CrTiN2 [Imm2] by DFT-PBE => shear modulus μ 220 GPa, modulus of elasticity 532 GPa